Computed values

HfWN2 (space group P-6m2) / DFT-PBEsol / lowest zone-center optical phonon frequency (negative if imaginary) 132.2 cm-1
trigonal InGa$_{2}$As$_{2}$Sb (space group #156) / DFT-PBE / lowest zone-center optical phonon frequency (negative if imaginary) 34.16 cm-1
tetragonal NiAgIn$_{4}$ (space group #97) / SevenNet-0 (machine-learned potential) / lowest zone-center optical phonon frequency (negative if imaginary) 29.58 cm-1
trigonal ordered InP$_{0.5}$Sb$_{0.5}$ (space group #156) / DFT-PBEsol / lowest zone-center optical phonon frequency (negative if imaginary) 34.85 cm-1
MnFe2Ni3 (space group Pmmm) / MEAM (force field) / lowest zone-center optical phonon frequency (negative if imaginary) 50.27 cm-1
Pb4SnSe4Te (space group R3m) / MACE-MPA-0 (machine-learned potential) / lowest zone-center optical phonon frequency (negative if imaginary) 28.19 cm-1
ZrWC2 (space group P-6m2) / DFT-r2SCAN / lowest zone-center optical phonon frequency (negative if imaginary) 164.8 cm-1
rhombohedral Hf$_{3}$S$_{5}$Se (space group #146) / PBE+D3(BJ) / lowest zone-center optical phonon frequency (negative if imaginary) 55.97 cm-1
orthorhombic Ge$_{3}$Si$_{2}$C (space group #44) / DFT (LDA) / lowest zone-center optical phonon frequency (negative if imaginary) 85.04 cm-1
rhombohedral ordered Rb$_{0.5}$K$_{0.5}$H (space group #166) / PET-OMAD-S (machine-learned potential) / lowest zone-center optical phonon frequency (negative if imaginary) 59.43 cm-1
MgFeF4 (space group Cmmm) / DFT-PBEsol / lowest zone-center optical phonon frequency (negative if imaginary) -75.87 cm-1
Si3C2Ge (space group I-4m2) / DFT-PBEsol / lowest zone-center optical phonon frequency (negative if imaginary) 112.8 cm-1
IrPdGe2 (space group Pmc21) / DFT-PBEsol / lowest zone-center optical phonon frequency (negative if imaginary) 79.07 cm-1
rhombohedral GaBP$_{2}$ (space group #160) / MACE-MPA-0 (machine-learned potential) / lowest zone-center optical phonon frequency (negative if imaginary) 118.3 cm-1
tetragonal IrPd (space group #123) / MACE-MPA-0 (machine-learned potential) / lowest zone-center optical phonon frequency (negative if imaginary) 142.7 cm-1
orthorhombic InGaAlAs$_{3}$ (space group #44) / DFT-PBEsol / lowest zone-center optical phonon frequency (negative if imaginary) 56.11 cm-1
HfZr2N3 (space group I4/mmm) / DFT-PBE / lowest zone-center optical phonon frequency (negative if imaginary) 139.9 cm-1
rhombohedral ordered Sn$_{0.5}$Ge$_{0.25}$Si$_{0.25}$ (space group #160) / DFT-PBEsol / lowest zone-center optical phonon frequency (negative if imaginary) 44.98 cm-1
tetragonal ScTaMnCo (space group #99) / DFT-r2SCAN / lowest zone-center optical phonon frequency (negative if imaginary) 116.9 cm-1
rhombohedral Li$_{2}$NbBiO$_{6}$ (space group #148) / MACE-MPA-0+D3(BJ) (machine-learned potential) / lowest zone-center optical phonon frequency (negative if imaginary) 119.0 cm-1
monoclinic Al$_{2}$B$_{2}$As$_{3}$Sb (space group #8) / DFT-PBEsol / lowest zone-center optical phonon frequency (negative if imaginary) 27.43 cm-1
hexagonal MoPb$_{2}$ (space group #181) / EAM (force field) / lowest zone-center optical phonon frequency (negative if imaginary) -37.10 cm-1
hexagonal Mo$_{3}$InTe$_{3}$ (space group #176) / DFT-r2SCAN / lowest zone-center optical phonon frequency (negative if imaginary) 25.89 cm-1
Zn₂AuCo (space group #123) / DFT-PBE / lowest zone-center optical phonon frequency (negative if imaginary) 101.6 cm-1
Ga2Al3P2As3 (space group Imm2) / PET-OMAD-S+D3(BJ) (machine-learned potential) / lowest zone-center optical phonon frequency (negative if imaginary) 64.13 cm-1
rhombohedral ordered Ba$_{0.5}$Sr$_{0.5}$F$_{2}$ (space group #166) / PET-MAD-S 1.6 (machine-learned potential) / lowest zone-center optical phonon frequency (negative if imaginary) 81.22 cm-1
Au6Cu (space group R-3m) / PET-MAD-S 1.6 (machine-learned potential) / lowest zone-center optical phonon frequency (negative if imaginary) 22.79 cm-1
monoclinic NbW$_{2}$CN$_{2}$ (space group #5) / PET-OMAD-S (machine-learned potential) / lowest zone-center optical phonon frequency (negative if imaginary) 196.8 cm-1
orthorhombic La$_{2}$PtAlSi$_{2}$ (space group #44) / MACE-MPA-0 (machine-learned potential) / lowest zone-center optical phonon frequency (negative if imaginary) 75.74 cm-1
orthorhombic TiNbGe$_{2}$ (space group #65) / DFT-PBEsol / lowest zone-center optical phonon frequency (negative if imaginary) 34.93 cm-1
monoclinic IrCoSi$_{2}$ (space group #4) / PET-OMat-S (machine-learned potential) / lowest zone-center optical phonon frequency (negative if imaginary) 86.37 cm-1
HfPt2SSe5 (space group Cm) / PET-OMat-S+D3(BJ) (machine-learned potential) / lowest zone-center optical phonon frequency (negative if imaginary) 40.93 cm-1